Calculated properties

## monoclinic TbYSi2O7 [C2]
r2SCAN results
mean electron mass: 0.55 m_e

## CsCdPdBr6 [C2]
r²SCAN+rVV10 results
mean electron mass: 4.70 m_e

## orthorhombic NaNO2 [Imm2]
r2SCAN results
mean electron mass: 3.20 m_e

## CuAsO4 [I-4]
r2SCAN results
mean electron mass: 11.00 m_e

## Magnéli phase Ti7O13
r²SCAN+U results
mean electron mass: 3.20 m_e

## monoclinic C4H12AgCsN2O8S4 [C2/c]
r²SCAN+rVV10 results
mean electron mass: 0.92 m_e

## orthorhombic PaBr3Cl [Cmcm]
r²SCAN+rVV10 results
mean electron mass: 40.00 m_e

## BaVAs2O8 [P21/c]
r²SCAN+U results
mean electron mass: 32.00 m_e